| Crystal | Symmetry | Method | Remark | Calculated band gap [eV] | observed |
|---|---|---|---|---|---|
| LiBaP (lithium barium phosphide) | P6₃/mmc, #194 | r2SCANh | - | 1.83 | - |
| Na₅AuO₃ (sodium gold oxide) | Cccm, #66 | hybrid DFT (HSE06) | - | 1.81 | - |
| rock-salt CaS | Fm-3m | HSEsol | - | 3.24 | band gap 4.41 eV |
| IrSeBr | Pnma, #62 | evGW0 | - | 0.83 | - |
| Sr2ICl3 | P3m1 | DD-r2SCANH with spin-orbit coupling | - | 6.76 | - |
| La₂LuO₄Cl | P4/mmm, #123 | r2SCANh | - | 3.53 | - |
| KPt₂S₃ (potassium platinum sulfide) | R3̄m, #166 | DFT (r2SCAN) | - | 1.41 | - |
| double perovskite Sr₂ZnIrO₆ | P2₁/c, #14 | DFT (r2SCAN) | - | 0.62 | - |
| Li3AlP2 | Ibam | DD-RSH-CAM | - | 2.75 | Li3AlP2 (orthorhombic, Cmce): band gap 2.75 eV (approximate value) |
| In₂Te₂Se | Imm2, #44 | hybrid DFT (HSE06) | - | 1.54 | - |
| Li3SmTl4 | Pmma | DFT (r2SCAN) | 4f levels left out | 0.00 | - |
| NiFeP₂S₂ | P2₁, #4 | DFT-PBE | - | 0.30 | - |